Computed values

r²SCAN+rVV10 predicts that C8H17NSSi (space group P-1, No. 2) has an electric field gradient (EFG) Vzz at nitrogen nuclei of -6.64 ×10²¹ V/m², a ηQ(N) of 0.05, an unsigned quadrupole coupling constant (QCC) of N of 3.28 MHz, a highest-frequency N NQR line of 2.51 MHz, an electric field gradient (EFG) Vzz at silicon nuclei of 0.83 ×10²¹ V/m² and a ηQ(Si) of 0.21.

r²SCAN gives NaYC2N4 (space group Pbcn, No. 60) an electric field gradient (EFG) Vzz at carbon nuclei of -4.17 ×10²¹ V/m² and a ηQ(C) of 0.01.

r²SCAN predicts that In3Pd5Sr2 (space group Ibam, No. 72) has an electric field gradient (EFG) Vzz at strontium nuclei of -0.77 ×10²¹ V/m², a ηQ(Sr) of 0.96, an unsigned quadrupole coupling constant (QCC) of Sr of 5.65 MHz and a highest-frequency Sr NQR line of 0.866 MHz.

r²SCAN predicts that ZrRhZn2 (space group Pmmn) has an electric field gradient (EFG) Vzz at zinc nuclei of -2.37 ×10²¹ V/m², a ηQ(Zn) of 0.59, an unsigned quadrupole coupling constant (QCC) of Zn of 7.00 MHz and a highest-frequency Zn NQR line of 1.98 MHz.

r²SCAN predicts that AuCu6Ge2 (space group Immm, No. 71) has an electric field gradient (EFG) Vzz at germanium nuclei of 7.78 ×10²¹ V/m², a ηQ(Ge) of 0.29, an unsigned quadrupole coupling constant (QCC) of Ge of 36.9 MHz and a highest-frequency Ge NQR line of 6.10 MHz.

r²SCAN gives CoRa3N3 (space group P63/m, No. 176) an electric field gradient (EFG) Vzz at radium nuclei of 23.0 ×10²¹ V/m², a ηQ(Ra) of 0.36, an electric field gradient (EFG) Vzz at cobalt nuclei of 4.97 ×10²¹ V/m², a ηQ(Co) of 0.00, an unsigned quadrupole coupling constant (QCC) of Co of 50.5 MHz and a highest-frequency Co NQR line of 10.8 MHz.

r²SCAN gives Ni16Nb6Ge7 (space group Fm-3m, No. 225) an electric field gradient (EFG) Vzz at niobium nuclei of 3.85 ×10²¹ V/m², a ηQ(Nb) of 0.00, an unsigned quadrupole coupling constant (QCC) of Nb of 29.8 MHz and a highest-frequency Nb NQR line of 4.97 MHz.

r²SCAN gives Ti2CrAg2S6 (space group C2/m, No. 12) an electric field gradient (EFG) Vzz at silver nuclei of -14.5 ×10²¹ V/m², a ηQ(Ag) of 0.38, an electric field gradient (EFG) Vzz at chromium nuclei of 1.72 ×10²¹ V/m², a ηQ(Cr) of 0.15, an unsigned quadrupole coupling constant (QCC) of Cr of 6.22 MHz and a highest-frequency Cr NQR line of 3.12 MHz.